Simulation summary

Bi4SSeTe4 (space group C2/m, #12), nanosheet, 1 layer by PBE+D3(BJ) -> valence band maximum below the vacuum level 5.39 eV
Ga2LiNaTe4(100) slab (space group I-4, #82), 6.8 Å film by r²SCAN -> valence band maximum below the vacuum level 5.31 eV
TiSiC2(11-20) slab (space group P63mc, #186), 8.0 Å film by optB88-vdW -> valence band maximum below the vacuum level 4.60 eV
InAl2AsSb2 (space group P3m1), (11-20) surface, 8.7 Å film by DFT-LDA -> valence band maximum below the vacuum level 4.95 eV
2H-WSSe (space group P63mc, #186), nanosheet, 1 layer by DFT-LDA (remark: doubtful) -> valence band maximum below the vacuum level 5.36 eV
cubic PbF2(111) slab, 3.5 Å film by GGA-PBE -> valence band maximum below the vacuum level 6.82 eV
Ga3Se2S (space group Cm), sheet, 2 layers by DFT-LDA -> valence band maximum below the vacuum level 5.67 eV
InCuSSe(11-20) slab (space group P3m1, #156), 4.0 Å film by MS2 -> valence band maximum below the vacuum level 5.08 eV
GeS2 (space group P42/nmc, #137), nanosheet, 2 layers by HSE06@PBE -> valence band maximum below the vacuum level 6.34 eV
BeNaAs(11-20) slab (space group P63/mmc, #194), 3.8 Å film by GGA-PBE -> valence band maximum below the vacuum level 4.00 eV
ZrSnS4 (space group P2/m), sheet, 1 layer by PW91 -> valence band maximum below the vacuum level 6.63 eV
GaAgSeTe(010) slab (space group Cc, #9), 12.9 Å film by vdW-DF-cx -> valence band maximum below the vacuum level 5.25 eV
AlGaN2(100) slab (space group P-4m2, #115), 11.0 Å film by PBE0@PBE -> valence band maximum below the vacuum level 6.97 eV
SnS2(110) slab (space group Pa-3, #205), 4.5 Å film by optB88-vdW -> valence band maximum below the vacuum level 6.15 eV; vs experimental value: SnS2 (P-3m1): ionisation energy = 6.44 eV (single crystal, 300 K, slight surface contamination, possible band bending, XPS)
PbCdSTe (space group R3m), (11-20) surface, 8.5 Å film by GGA-PBE -> valence band maximum below the vacuum level 5.28 eV
Ag2BaS2(11-20) slab (space group P-3m1, #164), 8.8 Å film by HSE06@PBE -> valence band maximum below the vacuum level 4.86 eV
ZnMgTe2(11-20) slab (space group R3m, #160), 8.8 Å film by GGA-PBEsol -> valence band maximum below the vacuum level 5.53 eV
GaSe, nanosheet by HSE06@PBE -> valence band maximum below the vacuum level 6.17 eV
KNaI2 (space group R-3m), (11-20) surface, 9.4 Å film by PBE+D4 -> valence band maximum below the vacuum level 5.53 eV
zinc-blende CdSe(110) slab (space group F-43m, #216), 8.8 Å film by GGA-PBEsol -> valence band maximum below the vacuum level 5.69 eV; vs experimental value: CdSe (phase not stated): ionisation energy = 6.62 eV (single crystal, (110) face, 1x1 surface)
Ge2PBr (space group Pmn21, #31), nanosheet, 2 layers by GGA-PBE -> valence band maximum below the vacuum level 5.47 eV
Ag2O, slab cut parallel to the (111) plane, about 8 Å thick by DFT-LDA -> valence band maximum below the vacuum level 5.41 eV
KCaCO3F (space group P-6m2), (11-20) surface, 12.9 Å film by GGA-PBE -> valence band maximum below the vacuum level 5.72 eV
In2AsP (space group P3m1), (11-20) surface, 8.4 Å film by GGA-PBEsol -> valence band maximum below the vacuum level 5.25 eV